Calculated properties

β-Si<sub>3</sub>N<sub>4</sub>(0001) surface with 6.0 NH<sub>2</sub> groups and 6.0 NH groups per nm², etch step (*N)2(*NH)SiH + H2O(g) → (*N)2(*NH)Si(OH) + H2(g) (H2O replacing H), 1.50 nm² cell
functional: HSE06-D3(BJ)//r²SCAN+rVV10 with a CCSD(T) cluster correction
remark: not checked against measurements
ΔE<sub>ads</sub> prior to reaction (< 0 when bound): -0.56 eV
E<sub>rxn</sub> (non-interacting products minus non-interacting reactants): -1.30 eV
ΔE (separated reactants → adsorbed products): -1.38 eV
energy required to desorb the volatile reaction product: 0.08 eV

wurtzite Al<sub>0.67</sub>Sc<sub>0.33</sub>N(0001) capacitor with shorted TiN(001) electrodes, 8 cation planes thick, ordered alloy with zigzag chains of the rarer cation, rock-salt TiN strained to fit the film, abrupt single-domain model, planes counted from the interface that the polarization points away from
functional: r²SCAN+rVV10
remark: not checked against measurements; the electrode is strained by up to 5.6%
out-of-plane polar cation–anion displacement in cation layer 1: 0.46 angstrom
out-of-plane polar cation–anion displacement in cation layer 2: 0.47 angstrom
out-of-plane polar cation–anion displacement in cation layer 3: 0.46 angstrom
out-of-plane polar cation–anion displacement in cation layer 4: 0.46 angstrom
out-of-plane polar cation–anion displacement in cation layer 5: 0.46 angstrom
out-of-plane polar cation–anion displacement in cation layer 6: 0.46 angstrom

an isolated pair of neutral Sr and Os atoms, lowest electronic state found, head-on collision, by centre-of-mass energy
functional: scalar-relativistic PBE0
remark: not checked against measurements; lacks spin-orbit coupling, which matters here
classical turning point at 1 eV: 1.925 angstrom
classical turning point at 3 eV: 1.815 angstrom
classical turning point at 10 eV: 1.623 angstrom
classical turning point at 30 eV: 1.418 angstrom
classical turning point at 100 eV: 1.170 angstrom

amorphous indium gallium zinc oxide with an atomic ratio of In:Ga:Zn = 1:3:2, Zn atom (neighbours O at 1.93, 1.96 and 1.98 Å; nearest metal Ga at 2.91 Å; 2.03 Å from the defect) at an O vacancy (charge +1; the missing O was bonded to 2 Ga and 1 Zn; nearest metals Ga at 1.9 Å, Zn at 2.0 Å, Ga at 2.2 Å, Ga at 3.7 Å and Zn at 3.9 Å)
functional: r²SCAN
remark: a learned potential made the glass; this form is never the stable one in HSE06
s-like net spin within the atom's PAW radius: 0.027 electrons
p contribution to the atom's net spin in its projector augmented-wave (PAW) sphere: 0.031 electrons
spin-up minus spin-down d occupation in the atom's PAW sphere: 0.004 electrons

gas-phase dissociative ionization e⁻ + GaMe(SiMe3) → GaMe⁺ + SiMe3 + 2 e⁻
functional: PBE0-D3(BJ)//ωB97X-D3(BJ)
remark: not checked against measurements
0 K thermochemical limit for the reaction: 9.01 eV

substitutional Al at the Si site 3.3 Å below the Ni/Si-terminated NiSi(010) surface, axes b < a < c
functional: RPBE on rescaled rev-vdW-DF2 geometries
remark: the same calculation in rev-vdW-DF2 missed its lab check on pure metals; run without spin, though it may be magnetic
substitution energy of Al for Si relative to bulk Al and bulk Si: -0.11 eV
segregation energy E<sub>seg</sub> with respect to the same type of site at a depth of 5.0 Å (negative if this site is favoured): -0.08 eV

Ni in place of one Ru atom in the top plane of the Ru(10-10) surface
functional: rev-vdW-DF2
Ni height above the topmost atoms of the clean surface: -0.11 angstrom
Ni offset from the lattice site: 0.11 angstrom
distance between Ni and the closest Ru atom: 2.55 angstrom
AIM atomic charge q_Ni: -0.03 e
max. host atom displacement: 0.03 angstrom

the gas-phase dissociation NBr3 → NBr2 + Br
functional: PBE0-D3(BJ)//ωB97X-D3(BJ)
remark: not checked against measurements
bond cleavage energy at 0 K: 1.08 eV

the reaction RhCl(PF3)* → RhCl* + PF3* on Rh(111) precovered with 4.0 I per nm², 1.01 nm² cell
functional: harmonic transition-state theory on RPBE//rev-vdW-DF2
remark: the barrier may be too high, as the path starts above the reactants' lowest state
log10 of the forward rate constant in s⁻¹ at 200 °C: -3.7
log10 of the forward rate constant in s⁻¹ at 300 °C: -1.0
log10 of the forward rate constant in s⁻¹ at 400 °C: 1.0
log10 of the reverse rate constant in s⁻¹ at 300 °C, per site at unit coverages: -0.1

amorphous Al<sub>2</sub>O<sub>3</sub> surface at a coverage of 7.2 OH per nm², surface O atom (bonded to 3 Al, and to Ti of the adsorbate; 2.2 Å below the adsorbate-free surface's top heavy atom) beside intact adsorbed Ti(OMe)4, coverage 0.90 per nm²
functional: r²SCAN+rVV10
remark: one small patch, and a learned potential made the glass; the surface is metastable, as it has a lower form
O-Al bond length (min): 1.82 angstrom
d<sub>max</sub>(O–Al): 2.04 angstrom
O–Ti(ads) bond length: 2.36 angstrom

hydroxylated (-111) face of monoclinic-phase HfO<sub>2</sub> bearing 2.3 terminal and 2.3 bridging OH groups per square nanometer, N atom (in C7H12HfNO; bonded to 2 C and Hf, and to Hf of the surface) of the adsorbed product of the step O-Hf(C5H5)(NMe2)2* + H2O → O-Hf(C5H5)(NMe2)(OH)* + HNMe2 (earlier: HfCp(NMe2)3 binds at O-H and loses NMe2 as HNMe2), coverage 0.76 per nm²
functional: PBEsol ΔSCF on r²SCAN+rVV10 geometries
remark: not checked against measurements; the product may have lower forms
shift in N 1s core-electron binding energy (CEBE) from N coordinated to 2 C and one Hf in an isolated HfCp(NMe2)3 molecule: 0.08 eV

Mo (No. 229), cleavage on the (100) plane, cut between atomic planes 1.58 Å apart
functional: RPBE on rescaled r²SCAN geometries
remark: not checked against measurements; may be of another magnetic state
ideal work of separation to form two surfaces relaxed with (1×1) periodicity: 6.07 J/m2
unrelaxed work of separation (both surfaces combined): 6.63 J/m2
rigid-block cohesive strength estimated at the separation of maximum traction in r2SCAN: 37.8 GPa

Al<sub>3</sub>Sc(111) slab with Al/Sc termination carrying adsorbed Al(acac)I2, acac: acetylacetonate
functional: rev-vdW-DF2
maximum C-C bond length within the adsorbate: 1.53 angstrom
longest C-O bond length in the adsorbate: 1.47 angstrom
longest Al-I bond length in the adsorbate: 2.71 angstrom

aqueous [Fe(NH3)2(H2O)4]³⁺, octahedral, sextet
functional: ωB97M-V/SMD//B3LYP-D4 with no outer waters
net atomic charge of iron from intrinsic atomic orbitals: 1.98 e
average intrinsic atomic orbital (IAO) charge per ammonia ligand: 0.22 e
average H2O ligand charge (IAO): 0.15 e
most positive H atomic charge (IAO): 0.456 e
Fe spin population: 4.39

reaction Mo(N(CH3)2)4* → Mo(CH3NCH2)(N(CH3)2)3* + H* on Si-terminated tetragonal MoSi2(112)
functional: r²SCAN+rVV10//rev-vdW-DF2
remark: this method puts whole depositions too far uphill
Δ<sub>r</sub>E for separately adsorbed species: -1.87 eV

electron-induced dipolar dissociation of gaseous SiF<sub>3</sub>(OH) into SiF<sub>3</sub>⁺ and OH⁻
functional: ωB97M-V//ωB97X-D3(BJ)
remark: not checked against measurements
0 K thermochemical limit for the reaction: 13.26 eV

CF<sub>3</sub>COOH/m-WO<sub>3</sub>(001) (clean surface), coverage 0.92 per nm², intact
functional: r²SCAN+rVV10
remark: not checked against measurements
E<sub>ads</sub> (negative for stable adsorption): -1.30 eV

GaN, layered hexagonal structure, planar layers (constrained), clamped to the wurtzite phase's (0001) plane at +3% biaxial strain
functional: GGA-PBEsol
remark: not checked against measurements
energy referenced to the wurtzite film: 421.0 meV per formula unit

an O vacancy near the interface of Hf0.5Zr0.5O2/SiO2 on Si(001), 0.9 Å into the amorphous Hf0.5Zr0.5O2 from interface 3, the second interface of SiO2 with Hf0.5Zr0.5O2, at a site bonded to 1 Si + 2 Zr
functional: TASK
remark: one site in one model; one charge is only metastable; the glass itself may hold the carrier; includes a wider rearrangement of the stack; not converged with the cell's size; a lower structure may be missing; the same calculation in HSE06 missed its lab check
ε(+2/+1) − E<sub>VBM</sub>, Si: 1.43 eV

symmetric Σ25 (710) [001] tilt grain boundary of FCC Ir
functional: r²SCAN
remark: not checked against measurements
interfacial work of separation: 4.66 J/m2

an O vacancy in amorphous In-Ga-Zn oxide (In:Ga:Zn = 3:1:1), 168-atom sample no. 6
functional: r²SCAN
remark: a learned potential made the glass; not checked against measurements; the highest saddle's energy is only estimated
activation energy for long-range migration out of the deepest trap site, charge +2: 1.62 eV

Al(C<sub>2</sub>H<sub>5</sub>)F* on Al-terminated Al<sub>3</sub>Ti(110)
functional: r²SCAN+rVV10//rev-vdW-DF2
remark: the same calculation in rev-vdW-DF2 missed its lab check
energy of formation from Al(s), CH<sub>4</sub>(g), HF(g) and H<sub>2</sub>(g): -1.22 eV

bcc-Mo(110)/RuAl(110) (CsCl structure) heterointerface, listed from the bottom up, matched at 11:6 surface cells, strained by up to 0.6%, each crystal's close-packed rows turned from the last one's by 9°
functional: RPBE
remark: the same calculation in r2SCAN missed its lab check; an idealized interface
W<sub>a</sub> for RuAl over Mo: 3.90 J/m2

bare C54-TiSi2(001), N atom (bonded to 2 C and Si) of intact adsorbed SiMe2(NMe2)2, coverage 0.64 per nm²
functional: PBEsol ΔSCF on r²SCAN+rVV10 geometries
remark: its lab check passed, but had no case like this; the thin slab distorts; the surface is metastable, as it has a lower form; the hole is probably overscreened in this small cell
N 1s binding energy (referenced to the Fermi level, calibrated to one measured line): 399.60 eV

As_2O≡Ga• centre near the interface of Al<sub>2</sub>O<sub>3</sub> on Ga-terminated GaAs(001), 0.8 Å into the GaAs from interface 1, the upper cation-terminated (001) face of GaAs against Al2O3, total charge 0, reaction: Ga• + HF → Ga-F + H
functional: r²SCAN
remark: one path at one site in one model; the released atom ends up bonded, not free; the start is hardly a minimum; not checked against measurements
forward barrier height: 0.00 eV

W in place of one Ti atom 0.2 Å below the TiN(100) surface
functional: RPBE on rescaled rev-vdW-DF2 geometries
remark: the same calculation in rev-vdW-DF2 missed its lab check on pure metals
substitution energy of W for Ti relative to bulk W and bulk Ti: 3.23 eV
segregation energy E<sub>seg</sub> with respect to the same type of site at a depth of 4.2 Å (negative if this site is favoured): -0.26 eV

Ta_2/TaC(100) (clean surface), lowest form found, unreacted with the surface
functional: RPBE
remark: the same calculation in r2SCAN+rVV10 missed its lab check
energy gain per atom on clustering of isolated adatoms (positive if clustering is favorable): 0.97 eV
E_(N−1) + E<sub>1</sub> − E<sub>N</sub> (adsorbed clusters and isolated adatom): 1.94 eV
E/atom above the bulk metal: 2.02 eV
energy released per atom on forming the adsorbed cluster from free gas-phase atoms (positive if exothermic): 5.46 eV

the gas-phase dissociation ZnCl2⁺ → ZnCl + Cl⁺
functional: ωB97M-V//ωB97X-D3(BJ)
remark: not checked against measurements
E<sub>diss</sub> at 0 K: 5.66 eV

polar orthorhombic (Pca21) HfO2 with Sc on 3.12% of the cation sites and F on 1.56% of the anion sites, stress-free, one quasi-random Hf31ScO63F cell, uniform polarization reversal with the polar and spacer layers swapping roles
functional: GGA-PBEsol
remark: the same calculation in r2SCAN+rVV10 missed its lab check; another path to the same state is lower; real films switch at far lower fields
forward intrinsic coercive field (maximum-slope estimate from the switching path): 17.2 MV/cm
backward-switching intrinsic E<sub>c</sub>, from the steepest gradient of the energy–polarization path: 15.1 MV/cm

t-ZrO<sub>2</sub> (100) slab in vacuum (P42/nmc, 8 cation layers), indexed on a 3.6 × 3.6 × 5.2 Å cell, with 1 × (O replaced by NH) on each face per 37 Å² cell
functional: HSE06 on r²SCAN+rVV10 geometries
remark: not checked against measurements
E<sub>rel</sub> of the parent crystal (reference: bulk monoclinic P21/c): 95.3 meV per cation

W on Ga's site with added H near the interface of amorphous SiO2 on amorphous InGaZnO4 (model 2), 4.0 Å into the amorphous InGaZnO4 from interface 1
functional: HISS
remark: one site in one model; shallow levels aren't counted
stable charge state across the a-InGaZnO<sub>4</sub> band gap: 4 e

bare tungsten(110), H2O adsorbed on a full inhibitor layer of bis(dimethylamino)dimethylsilane (bound by SiMe2(NMe2)2 → SiC4H12N* + C2H6N*; 1.3 per nm²), 1.48 nm² cell
functional: RPBE//r²SCAN+rVV10
remark: r2SCAN+rVV10 missed its lab check on layers' densities and losses
molecular E<sub>ads</sub>, negative for exothermic adsorption: 0.50 eV